Computed values

Within SevenNet-l3i5 (machine-learned potential), SnGeHfSiO8 (space group Imm2) is found to have a Hill-averaged shear modulus GH of 112.7 GPa, a VRH Young's modulus of 288.4 GPa, a Poisson's ratio (Voigt–Reuss–Hill average) of 0.280, a polycrystalline longitudinal sound velocity of 7.366 km/s, a transverse sound velocity vt of the polycrystalline aggregate of 4.074 km/s and an elastic-constant Debye temperature TD of 612.9 K.
Within Tersoff (force field), ordered Ge0.25Si0.75 (space group No. 115) ((100) plane strained biaxially by +3.6%, remaining dimensions unchanged) is found to have a lowest zone-center optical phonon frequency (negative if imaginary) of 207.9 1/cm.
Within PET-MAD-S 1.6 (machine-learned potential), ordered Sn0.1Ge0.2Si0.7 (space group No. 160) (+0.75% (0001) biaxial strain) is found to have a volume per atom of 22.2 Å³ per atom.
Within SevenNet-l3i5 (machine-learned potential), Co2ZrSi2 (space group No. 139) is found to have a volume per atom of 13.6 Å³ per atom.